First-principles data

With SevenNet-l3i5 (machine-learned potential), we obtain for BaSrHfZrO6 (Cm) an energy of mixing from BaSrHf2O6 and BaSrZr2O6 in the Imm2 structure of -0.253 meV/atom.